- spinel CoRh2O4, -1% biaxial strain in the (001) plane: GGA-PBEsol net magnetic moment μ 0.00 μB per atom
- VSnS4 (#164): r2SCAN+rVV10 net magnetic moment μ 0.17 μB per atom
- CoAgCu2 (Pmm2): GGA-PBEsol net magnetic moment μ 0.39 μB per atom
- NbCo2Mo (#99), on the lattice of NbW2Mo: GGA-PBEsol net magnetic moment μ 0.14 μB per atom
- cubic perovskite KMnF3 (#221), spins ferromagnetic: GGA-PBE net magnetic moment μ 1.00 μB per atom
- Rb2MnTe2 (#72), at 8 GPa: r2SCAN+rVV10 net magnetic moment μ 1.00 μB per atom
- Ba2CaOsO6 (Fm-3m): WC (remark: not the ground state) net magnetic moment μ 0.15 μB per atom
- Tl2In2Cr2O7 (P-3m1): PBE+U net magnetic moment μ 0.20 μB per atom
- Ba2SbVO6 (#123), spins ferromagnetic: LDA+U net magnetic moment μ 0.17 μB per atom
- VO (#139), at 2 GPa: GGA-PBE net magnetic moment μ 0.00 μB per atom
- RhCo (R-3m), +3.6% biaxial strain in the (11-20) plane: GGA-PBE net magnetic moment μ 1.25 μB per atom
- Fe2CoNi3B6 (Amm2), -1.5% biaxial strain in the (010) plane: GGA-PBEsol net magnetic moment μ 0.18 μB per atom
- YbCrMnBi2 (P3m1), +3% biaxial strain in the (0001) plane: SCAN (remark: 4f moments left out) net magnetic moment μ 0.12 μB per atom
- Fe21Pb2Ge6 (#225): GGA-PBE net magnetic moment μ 1.68 μB per atom
- CdCoSeTe (#8): HSE net magnetic moment μ 0.00 μB per atom
- Ag2Ni3SbO8 (#166): GGA-PBEsol net magnetic moment μ 0.21 μB per atom
- Cr2O3 (#167): LDA+U net magnetic moment μ 0.00 μB per atom
- K2CoNiO4 (#164): GGA-PBE net magnetic moment μ 0.13 μB per atom
- Mn3Pt (#115), -1.5% biaxial strain in the (001) plane: GGA-PBEsol net magnetic moment μ 0.00 μB per atom
- Co2Ag3Cu (#10), at 3 GPa: GGA-PBEsol net magnetic moment μ 0.55 μB per atom
- CaMn4O7 (C2/c): r²SCAN net magnetic moment μ 1.33 μB per atom
- K6Mn2O5 (#136): PBE+U net magnetic moment μ 0.00 μB per atom
- FeTaP2I2 (#187): vdW-DF-cx net magnetic moment μ 0.21 μB per atom
- FeGa2Te4 (#111): GGA-PBE net magnetic moment μ 0.00 μB per atom
- LiNiP2O7 (#5), +1.6% biaxial strain in the (100) plane: GGA-PBEsol net magnetic moment μ 0.09 μB per atom
- VSnSe3S, two-dimensional (2D) nanosheet, -0.8% biaxial strain in its plane: GGA-PBE net magnetic moment μ 0.15 μB per atom
- TiFe3Ge8 (#21): DFT-LDA net magnetic moment μ 0.18 μB per atom
- DyFeCo4 (#187): LAK net magnetic moment μ 2.31 μB per atom
- ZnNiFe4O8 (#160): LAK net magnetic moment μ 1.57 μB per atom [lab value: Zn0.5Ni0.5Fe2O4 (alloy, spinel, Fd-3m): saturation moment per atom = 0.714 μB (low temperature)]
- ScFeO3 (#160): vdW-DF-C09 net magnetic moment μ 0.50 μB per atom
- CrSe2 (P-3m1): r2SCAN+rVV10 net magnetic moment μ 0.77 μB per atom
- CaFe4Sb12 (#204), on the lattice of SrFe4Sb12: GGA-PBE net magnetic moment μ 0.12 μB per atom